Within collision-limit rate theory on PW6B95-D3(BJ)//ωB97X-D3(BJ), the gas-phase formation of In(NH2)2F and HF from In(NH2)F2 and NH3 by protonolysis (remark: the same calculation in ωB97M-V missed its lab check on rates; no saddle was found, and the real rate may be far lower; the pair may be trapped as a complex) is found to have a log10 of an upper bound on the high-pressure-limit rate coefficient in cm³ molecule⁻¹ s⁻¹ at 100 °C of -15.7, a log10 of an upper bound on the high-pressure-limit rate coefficient in cm³ molecule⁻¹ s⁻¹ at 200 °C of -14.3, a log10 of an upper bound on the high-pressure-limit rate coefficient in cm³ molecule⁻¹ s⁻¹ at 300 °C of -13.4 and a log10 of an upper bound on the high-pressure-limit rate coefficient in cm³ molecule⁻¹ s⁻¹ at 400 °C of -12.7.
the gas-phase redistribution reaction AlHF2 + AlH3 → 2 AlH2F was studied in collision-limit rate theory on ωB97M-V//ωB97X-D3(BJ) (remark: not checked against measurements; no saddle was found, and the real rate may be far lower; the pair may be trapped as a complex), where its log10 of an upper bound on the high-pressure-limit rate coefficient in cm³ molecule⁻¹ s⁻¹ at 100 °C equals -9.4, its log10 of an upper bound on the high-pressure-limit rate coefficient in cm³ molecule⁻¹ s⁻¹ at 200 °C equals -9.4, its log10 of an upper bound on the high-pressure-limit rate coefficient in cm³ molecule⁻¹ s⁻¹ at 300 °C equals -9.3 and its log10 of an upper bound on the high-pressure-limit rate coefficient in cm³ molecule⁻¹ s⁻¹ at 400 °C equals -9.3.
the gas-phase ligand exchange Ni(tmeda)Cl2 + Al(C2H5)3 → Ni(tmeda)(C2H5)Cl + Al(C2H5)2Cl (tmeda: tetramethylethylenediamine) was studied in collision-limit rate theory on r2SCAN-D4//ωB97X-D3(BJ) (remark: not checked against measurements; no saddle was found, and the real rate may be far lower; a ground state's spin is unsure), where its log10 of an upper bound on the high-pressure-limit rate coefficient in cm³ molecule⁻¹ s⁻¹ at 100 °C equals -11.7, its log10 of an upper bound on the high-pressure-limit rate coefficient in cm³ molecule⁻¹ s⁻¹ at 200 °C equals -11.2, its log10 of an upper bound on the high-pressure-limit rate coefficient in cm³ molecule⁻¹ s⁻¹ at 300 °C equals -10.8 and its log10 of an upper bound on the high-pressure-limit rate coefficient in cm³ molecule⁻¹ s⁻¹ at 400 °C equals -10.5.
the gas-phase formation of RuF2(CO)3 and HCl from RuClF(CO)3 and HF by protonolysis was studied in collision-limit rate theory on ωB97M-V//ωB97X-D3(BJ) (remark: this method missed its lab check on rates; no saddle was found, and the real rate may be far lower), where its log10 of an upper bound on the high-pressure-limit rate coefficient in cm³ molecule⁻¹ s⁻¹ at 100 °C equals -16.9, its log10 of an upper bound on the high-pressure-limit rate coefficient in cm³ molecule⁻¹ s⁻¹ at 200 °C equals -15.2, its log10 of an upper bound on the high-pressure-limit rate coefficient in cm³ molecule⁻¹ s⁻¹ at 300 °C equals -14.2 and its log10 of an upper bound on the high-pressure-limit rate coefficient in cm³ molecule⁻¹ s⁻¹ at 400 °C equals -13.4.
Within collision-limit rate theory on CCSD(T)//ωB97X-D3(BJ), the gas-phase formation of In(CH3O)3 and HF from In(CH3O)2F and CH3OH by protonolysis (remark: the same calculation in ωB97M-V missed its lab check on rates; no saddle was found, and the real rate may be far lower) is found to have a log10 of an upper bound on the high-pressure-limit rate coefficient in cm³ molecule⁻¹ s⁻¹ at 100 °C of -14.5, a log10 of an upper bound on the high-pressure-limit rate coefficient in cm³ molecule⁻¹ s⁻¹ at 200 °C of -13.7, a log10 of an upper bound on the high-pressure-limit rate coefficient in cm³ molecule⁻¹ s⁻¹ at 300 °C of -13.1 and a log10 of an upper bound on the high-pressure-limit rate coefficient in cm³ molecule⁻¹ s⁻¹ at 400 °C of -12.7.
Within collision-limit rate theory on PW6B95-D3(BJ)//ωB97X-D3(BJ), the vapor-phase conversion of ScBr3 and Al(C2H5)3 into Sc(C2H5)Br2 and Al(C2H5)2Br by exchange of ligands (remark: not checked against measurements; no saddle was found, and the real rate may be far lower; the pair may be trapped as a complex) is found to have a log10 of an upper bound on the high-pressure-limit rate coefficient in cm³ molecule⁻¹ s⁻¹ at 100 °C of -11.3, a log10 of an upper bound on the high-pressure-limit rate coefficient in cm³ molecule⁻¹ s⁻¹ at 200 °C of -10.7, a log10 of an upper bound on the high-pressure-limit rate coefficient in cm³ molecule⁻¹ s⁻¹ at 300 °C of -10.3 and a log10 of an upper bound on the high-pressure-limit rate coefficient in cm³ molecule⁻¹ s⁻¹ at 400 °C of -10.1.
Within collision theory for hard spheres 5 Å across, the gas-phase ligand exchange AlH(C2H5)2 + BH3 → AlH2(C2H5) + BH2CH2CH3 (remark: not checked against measurements; no saddle was found, and the real rate may be far lower; the pair may be trapped as a complex) is found to have a log10 of an upper bound on the high-pressure-limit rate coefficient in cm³ molecule⁻¹ s⁻¹ at 100 °C of -9.2, a log10 of an upper bound on the high-pressure-limit rate coefficient in cm³ molecule⁻¹ s⁻¹ at 200 °C of -9.1, a log10 of an upper bound on the high-pressure-limit rate coefficient in cm³ molecule⁻¹ s⁻¹ at 300 °C of -9.1 and a log10 of an upper bound on the high-pressure-limit rate coefficient in cm³ molecule⁻¹ s⁻¹ at 400 °C of -9.1.
Within collision-limit rate theory on CCSD(T)//ωB97X-D3(BJ), the vapor-phase conversion of ScBr3 and In(CH3)3 into Sc(CH3)Br2 and In(CH3)2Br by exchange of ligands (remark: not checked against measurements; no saddle was found, and the real rate may be far lower; the pair may be trapped as a complex) is found to have a log10 of an upper bound on the high-pressure-limit rate coefficient in cm³ molecule⁻¹ s⁻¹ at 100 °C of -15.0, a log10 of an upper bound on the high-pressure-limit rate coefficient in cm³ molecule⁻¹ s⁻¹ at 200 °C of -13.7, a log10 of an upper bound on the high-pressure-limit rate coefficient in cm³ molecule⁻¹ s⁻¹ at 300 °C of -12.7 and a log10 of an upper bound on the high-pressure-limit rate coefficient in cm³ molecule⁻¹ s⁻¹ at 400 °C of -12.1.